DFT results

1. β-BaZn2As2 (space group I4/mmm), electrons: r2SCAN with spin–orbit coupling (remark: The undoped crystal's own electrons and holes change the coefficient by 10 μV/K or more up to 10¹⁹ per cm³ at 300 K, up to 10¹⁹ at 600 K and up to 10²⁰ at 900 K, and the second set's often at heavier doping and lower temperature too. Those values hang on the overlap, and on giving electrons and holes the same relaxation time. r2SCAN can close a real gap. HSE06 gives these bands a gap of 0.27 eV) thermoelectric power at 900 K and a carrier density of 1e+18 cm⁻³ -39 μV/K, thermoelectric power at 900 K and a carrier density of 1e+19 cm⁻³ -57 μV/K, thermoelectric power at 900 K and a carrier density of 1e+20 cm⁻³ -111 μV/K